DFT results

crystal	system	method	remark	largest displacement of O from its ideal site [Å]
Pb-doped SrTiO3 perovskite (2 Pb replacing Sr per 8 f.u.)	one quasi-random cell, stress-free, space group Pm	r2SCAN+rVV10	not checked against measurements	0.14
K_Ba–V_O co-doped perovskite BaTiO3 (2 K_Ba and 1 V_O in 8 formula units)	lowest arrangement found, stress-free, space group Cm	r2SCAN+rVV10	not checked against measurements	0.16